DFT results

compound; system; functional; remark; quadrupole coupling C_Q of ¹¹⁵In [MHz]
low-density a-InGaZnO4 model with ρ = 4.75 g·cm⁻³; In atom (bonded to 5 O at 2.00 to 2.25 Å), defect-free quenched configuration #5; LAK on r2SCAN geometries; "such values missed their lab check, which had only other elements; a learned potential made the glass; the sign means little, as η is near 1"; -208